{"compound": "In₃GaSe₂S₂", "space_group": "No. 160", "system": "-1.5% strain applied along the [112̄0] axis", "method": "DD-RSH-CAM+SOC", "calculated smallest direct gap [eV]": 1.873}
{"compound": "ZrPd₂Zn", "space_group": "No. 194", "method": "PET-OMAD-S (machine-learned potential)", "lowest optical phonon frequency at Γ (imaginary shown as negative) [cm⁻¹]": 69.46}
{"compound": "Li₃POSe₃", "space_group": "No. 8", "method": "MACE-MPA-0 (machine-learned potential)", "incompressibility [GPa]": 31}
{"compound": "BeCdSi₂As₄", "space_group": "No. 82", "method": "DFT-LDA", "remark": "doubtful", "average electron effective mass [m₀]": 0.24}
{"compound": "Sn3PtS4Se2Te2", "space_group": "Cm", "method": "rVV10", "remark": "doubtful: the gap is so narrow that the bands may be inverted", "harmonic average of the effective mass of holes over crystal directions [m₀]": 0.217}
{"compound": "CrMn₂Ni", "space_group": "No. 225", "method": "AM05", "remark": "doubtful", "density of states within about 0.2 eV of the Fermi energy [states/eV per atom]": 1.110, "average band velocity magnitude at EF [10⁵ m/s]": 2.738, "spin polarization ratio near the Fermi energy [%]": -15.62, "largest local magnetic moment (spin contribution) [μB]": 3.438}
{"compound": "IrBiSe", "space_group": "P213", "method": "HSE06 hybrid DFT", "remark": "doubtful: it includes the strain energy of another functional's geometry", "formation enthalpy [eV/atom]": -0.43}
{"compound": "SeF₄ (selenium tetrafluoride)", "space_group": "No. 4", "method": "vdW-DF-cx", "remark": "doubtful: it relaxed to a cell whose proportions differ from the given one's by over 8%", "calculated smallest direct gap [eV]": 4.030}
{"compound": "MnCo5", "space_group": "P-62m", "method": "DFT (PBEsol)", "remark": "doubtful", "shear sound speed (polycrystalline) [km s⁻¹]": 3.804, "Debye temperature (elastic) [K]": 579.0}
{"compound": "Sc₄Ir₃", "space_group": "No. 166", "method": "r2SCAN+SOC", "mean atomic volume [A^3/atom]": 18.6}
{"compound": "Sn₂Ge₃C", "space_group": "No. 156", "system": "-1.2% isotropic strain within the (101̄0) plane", "method": "HSE06 hybrid DFT", "calculated band gap [eV]": 0.00}
{"compound": "InSeH", "space_group": "No. 1", "method": "rev-vdW-DF2", "remark": "without LO-TO splitting", "highest-frequency Γ mode without LO–TO splitting [cm⁻¹]": 4612}
{"compound": "HfTi3Zr4N2", "space_group": "Fmmm", "method": "r2SCAN+SOC", "formation enthalpy [eV/atom]": -0.77}
{"compound": "ZnBi₂TiO₆", "space_group": "No. 146", "method": "HSE06 hybrid DFT", "calculated smallest direct gap [eV]": 4.163}
{"compound": "Al2PSb", "space_group": "Cm", "system": "on the lattice of Ga2PSb", "method": "DFT (PBEsol)", "remark": "without LO-TO splitting", "highest-frequency Γ mode without LO–TO splitting [cm⁻¹]": 428}
{"compound": "ThCr2Si2-type SrRh₂As₂", "method": "vdW-DF3-opt1", "density of states within about 0.2 eV of the Fermi energy [states/eV per atom]": 0.667}